Calculated properties

With rev-vdW-DF2//r²SCAN+rVV10, we obtain for the removal of one surface atom as TiF4(g) on TiN(111), with a full layer of O in the places of the next N, after adsorbing 9.7 F per nm² (0.93 nm² supercell) (remark: not checked against measurements; a rebuilt layer, which a real surface needn't reach; an upper bound) a removal energy (at the easiest site found, with any ligands taken from the surface) of 1.73 eV. With r²SCAN+rVV10, we obtain for the removal of one surface atom as CuCl(g) on initially bare Cu(100), after adsorbing 15.8 Cl per nm² (1.01 nm² cell) (remark: not checked against measurements; a rebuilt layer, which a real surface needn't reach; an upper bound) a removal energy (at the easiest site found, with any ligands taken from the surface) of 2.71 eV. With rev-vdW-DF2//r²SCAN+rVV10, we obtain for the removal of one surface atom as GaBr3(g) on hydroxylated β-Ga2O3(010) slab with initial terminal and bridging OH densities of 5.8 and 5.8 nm⁻², respectively, and Br in place of 5.8 OH per nm² (1.37 nm² supercell) (remark: not checked against measurements; an upper bound) a removal energy (at the easiest site found, with any ligands taken from the surface) of 3.04 eV. Calculations on the removal of one surface atom as AlI(g) on initially unpassivated aluminum (111) surface with iodine adsorbed to an areal density of 3.6 atoms/nm² (0.83 nm² supercell) with r²SCAN+rVV10 (remark: not checked against measurements; an upper bound) yield a removal energy (at the easiest site found, with any ligands taken from the surface) of 2.93 eV. Calculations on the removal of one surface atom as SiH2(g) on Si(111) with a full top-site H termination (one H per top Si atom) after adsorbing 5.2 H per nm² (1.15 nm² supercell) with HSE06//r²SCAN+rVV10 (remark: not checked against measurements; a rebuilt layer, which a real surface needn't reach; an upper bound) yield a removal energy (at the easiest site found, with any ligands taken from the surface) of 2.74 eV. With rev-vdW-DF2//r²SCAN+rVV10, we obtain for the removal of one surface atom as InCl(g) on Cl/InP(110) with 8.2 Cl atoms nm⁻² adsorbed on the originally clean surface (1.47 nm² supercell) (remark: not checked against measurements; a rebuilt layer, which a real surface needn't reach; an upper bound) a removal energy (at the easiest site found, with any ligands taken from the surface) of 1.45 eV. Calculations on the removal of one surface atom as TiCl4(g) on initially bare rutile TiO2(110), after replacing 2.6 O per nm² by 2 Cl each (1.15 nm² cell) with rev-vdW-DF2//r²SCAN+rVV10 (remark: not checked against measurements; a rebuilt layer, which a real surface needn't reach; an upper bound; sensitive to the slab's thickness) yield a removal energy (at the easiest site found, with any ligands taken from the surface) of 3.69 eV. With rev-vdW-DF2//r²SCAN+rVV10, we obtain for the removal of one surface atom as SiF4(g) on rearranged form of amorphous Si3N4 with F and NH, after replacing 0.9 N per nm² by 3 F each (1.16 nm² supercell) (remark: not checked against measurements; an upper bound; one patch of a glass that a learned potential made) a removal energy (at the easiest site found, with any ligands taken from the surface) of 5.12 eV.